We ran HSE06 hybrid DFT on a •Al≡N3 dangling bond with an added O, near the interface of Si3N4 on polar-face Al0.25Ga0.75N (0.7 Å from interface 1 on the Al0.25Ga0.75N side, metal-face Al0.25Ga0.75N(0001) in contact with Si3N4) (remark: one site in one model; shallow levels aren't counted; a lower structure may be missing; the passivant also bonds to other atoms; the defect moves or rebonds away from this site) and found that its stable charge state for E_F from E_V to E_C in Al0.25Ga0.75N is -1 e.
We ran r2SCAN meta-GGA on an N dangling bond (backed by two Al and one Ga) with S in place of the N near the interface of SiO2 on the polar faces of Al0.25Ga0.75N (1.0 Å into the Al0.25Ga0.75N from interface 2, the N face, (000-1), of Al0.25Ga0.75N against SiO2) (remark: one site in one model; shallow levels aren't counted) and found that its stable charge state for E_F from E_V to E_C in Al0.25Ga0.75N is 0.00 e.